compound	space group	system	functional	remark	result
LaGaHf2O6	Pmc2_1	-	r2SCAN	-	magnetic moment 0.00 μB per atom
CuCo2FeO5	C2/m	-	r2SCAN+U	-	formation energy -1.21 eV per atom
Mn2SiO4 (manganese(II) orthosilicate)	I-42d	-	r2SCAN	-	magnetic moment 0.00 μB per atom
Ti2Ni3Bi3	P-31m	-	r2SCAN+rVV10	-	formation energy -0.21 eV per atom
TaSe5	P2_1	spin-restricted	r2SCAN+rVV10	-	density 5.98 g/cm³; cohesive energy 4.07 eV/atom; states at Fermi level 0.352 per eV per atom
Cu3VO6	P-1	-	r2SCAN+rVV10	-	volume 11.6 Å³ per atom
Be23Si3P14	Pm	-	r2SCAN	-	magnetic moment 0.00 μB per atom
Ni2RhIn3(010) surface	Cmmm	spin-restricted	r2SCAN	-	work function 4.10 eV
CuTaF8	C2/m	-	r2SCAN+rVV10	-	formation energy -2.64 eV per atom
CoFe3Sc3SnO12	P6_3mc	-	r2SCAN+U	the magnetic order is undecided	largest atomic moment 3.83 μB; magnetisation 0.00 T
CoB2O4 (cobalt metaborate)	Cc	-	r2SCAN+U	-	density 4.09 g/cm³; energy above competing phases 68 meV/atom
Mg3WP4	Pca2_1	-	r2SCAN+rVV10	-	magnetic moment 0.00 μB per atom
Sr2SnI3	P-3m1	gap: HSE06, wavelength: 589, thickness: 500	r2SCAN+rVV10 with independent particles and HSE06's gap, where absorption reaches 1 per μm	0.65 eV above the gap	photon energy at which absorption reaches 1 per μm 1.29 eV
ZnCoS2	I-42d	-	r2SCAN+rVV10	-	formation energy -0.72 eV per atom
Fe4Co4C	I4/mmm	(211) surface	r2SCAN	-	work function 4.24 eV
CrAgGe2	Pbcm	-	r2SCAN	-	volume 17.7 Å³ per atom